Calculated properties

crystal & symmetry & functional & Γ-point frequency of the computational cell's topmost phonon branch [cm^-1] & ΔE$_{mix}$ vs. P1 CdGaAlSSe$_3$ and P1 CdGaAlSTe$_3$ [meV per atom] \\
\hline
CdGaAlSTe2Se & P1 & r2SCAN meta-GGA & 404.4 & 5.130 \\